{"formula": "NaHgCrCl6", "sg": "P-31c, No. 163", "xc": "r²SCAN+U+rVV10 shifted to the HSE06 gap", "static refractive index n(0)": 1.90, "high-frequency dielectric constant ε_∞": 3.62, "real refractive index (589 nm)": 1.96, "Δn (long-wavelength limit)": 0.057, "refractive-index anisotropy at 589 nm": 0.065, "Abbe's number": 22}
{"formula": "HoNiBi", "sg": "F-43m", "xc": "r²SCAN shifted to the HSE06 gap", "remark": "4f levels left out", "static refractive index n(0)": 4.23, "high-frequency dielectric constant ε_∞": 17.9, "real refractive index (589 nm)": 4.85, "direct optical absorption onset E_onset at 1 μm⁻¹ [eV]": 1.11, "calculated E_onset − E_g [eV]": 0.82, "direct optical absorption onset E_onset at 10 μm⁻¹ [eV]": 1.39}
{"formula": "KCuPO4·H2O", "sg": "P21/c, No. 14", "xc": "r²SCAN shifted to the HSE06 gap", "static refractive index n(0)": 1.62, "high-frequency dielectric constant ε_∞": 2.63, "real refractive index (589 nm)": 1.65, "Δn (long-wavelength limit)": 0.074, "refractive-index anisotropy at 589 nm": 0.095, "Abbe's number": 29}
{"formula": "SrPaF6", "sg": "Fm-3m, No. 225", "xc": "r²SCAN shifted to the HSE06 gap", "static refractive index n(0)": 1.36, "high-frequency dielectric constant ε_∞": 1.86, "real refractive index (589 nm)": 1.37, "Abbe's number": 65, "direct optical absorption onset E_onset at 1 μm⁻¹ [eV]": 5.27, "calculated E_onset − E_g [eV]": 1.97}
{"formula": "TlNpO3(TeO3)", "sg": "P1, No. 1", "xc": "r²SCAN shifted to the HSE06 gap with spin–orbit coupling", "static refractive index n(0)": 2.05, "high-frequency dielectric constant ε_∞": 4.20, "real refractive index (589 nm)": 2.16, "Δn (long-wavelength limit)": 0.252, "refractive-index anisotropy at 589 nm": 0.336, "direct optical absorption onset E_onset at 1 μm⁻¹ [eV]": 2.46}
{"formula": "Pb2MgBr6", "sg": "C2/m, No. 12", "xc": "r²SCAN+rVV10 shifted to the HSE06 gap", "static refractive index n(0)": 2.19, "high-frequency dielectric constant ε_∞": 4.78, "real refractive index (589 nm)": 2.28, "Δn (long-wavelength limit)": 0.040, "refractive-index anisotropy at 589 nm": 0.047, "Abbe's number": 17}
{"formula": "Pr2Ti2O5S2", "sg": "I4/mmm, No. 139", "xc": "r²SCAN shifted to the HSE06 gap", "static refractive index n(0)": 2.39, "high-frequency dielectric constant ε_∞": 5.69, "real refractive index (589 nm)": 2.51, "Δn (long-wavelength limit)": 0.006, "refractive-index anisotropy at 589 nm": 0.015, "direct optical absorption onset E_onset at 1 μm⁻¹ [eV]": 2.82}
{"formula": "CuGe12Si16P3", "sg": "P1, No. 1", "xc": "r²SCAN shifted to the HSE06 gap", "static refractive index n(0)": 3.69, "high-frequency dielectric constant ε_∞": 13.6, "real refractive index (589 nm)": 4.42, "Δn (long-wavelength limit)": 0.073, "refractive-index anisotropy at 589 nm": 0.164, "direct optical absorption onset E_onset at 1 μm⁻¹ [eV]": 1.08}
{"formula": "C16H14BrCuN2O", "sg": "P-1, No. 2", "xc": "r²SCAN+rVV10 shifted to the HSE06 gap", "static refractive index n(0)": 1.95, "high-frequency dielectric constant ε_∞": 3.81, "real refractive index (589 nm)": 2.53, "Δn (long-wavelength limit)": 0.516, "refractive-index anisotropy at 589 nm": 1.727, "direct optical absorption onset E_onset at 1 μm⁻¹ [eV]": 1.63}
{"formula": "SbCNS3F6", "sg": "P-1, No. 2", "xc": "r²SCAN+rVV10 shifted to the HSE06 gap", "static refractive index n(0)": 2.00, "high-frequency dielectric constant ε_∞": 4.01, "real refractive index (589 nm)": 1.73, "Δn (long-wavelength limit)": 0.561, "refractive-index anisotropy at 589 nm": 0.985, "direct optical absorption onset E_onset at 1 μm⁻¹ [eV]": 1.60}
{"formula": "BiAlTeO6", "sg": "P312, No. 149", "xc": "r²SCAN shifted to the HSE06 gap", "static refractive index n(0)": 2.06, "high-frequency dielectric constant ε_∞": 4.22, "real refractive index (589 nm)": 2.11, "Δn (long-wavelength limit)": 0.011, "refractive-index anisotropy at 589 nm": 0.015, "Abbe's number": 26}
{"formula": "CdZn2(PO4)2", "sg": "P-1, No. 2", "xc": "r²SCAN shifted to the HSE06 gap", "static refractive index n(0)": 1.72, "high-frequency dielectric constant ε_∞": 2.94, "real refractive index (589 nm)": 1.73, "Δn (long-wavelength limit)": 0.039, "refractive-index anisotropy at 589 nm": 0.041, "Abbe's number": 61}
{"formula": "LiCa2YSe4", "sg": "P2/m, No. 10", "xc": "r²SCAN shifted to the HSE06 gap", "static refractive index n(0)": 2.35, "high-frequency dielectric constant ε_∞": 5.54, "real refractive index (589 nm)": 2.50, "Δn (long-wavelength limit)": 0.066, "refractive-index anisotropy at 589 nm": 0.084, "direct optical absorption onset E_onset at 1 μm⁻¹ [eV]": 3.37}
{"formula": "K2Cd(O2)(SeO4)2", "sg": "P-1", "xc": "r²SCAN shifted to the HSE06 gap", "static refractive index n(0)": 1.62, "high-frequency dielectric constant ε_∞": 2.62, "real refractive index (589 nm)": 1.64, "Δn (long-wavelength limit)": 0.057, "refractive-index anisotropy at 589 nm": 0.061, "Abbe's number": 48}
{"formula": "Cs2Cu2PaS4", "sg": "C2/m, No. 12", "xc": "r²SCAN+rVV10 shifted to the HSE06 gap", "static refractive index n(0)": 2.62, "high-frequency dielectric constant ε_∞": 6.84, "real refractive index (589 nm)": 1.93, "Δn (long-wavelength limit)": 0.635, "refractive-index anisotropy at 589 nm": 1.268, "direct optical absorption onset E_onset at 1 μm⁻¹ [eV]": 1.63}
{"formula": "LaCuSe2", "sg": "P21/c, No. 14", "xc": "r²SCAN shifted to the HSE06 gap", "static refractive index n(0)": 2.93, "high-frequency dielectric constant ε_∞": 8.58, "real refractive index (589 nm)": 3.38, "Δn (long-wavelength limit)": 0.131, "refractive-index anisotropy at 589 nm": 0.328, "direct optical absorption onset E_onset at 1 μm⁻¹ [eV]": 1.79}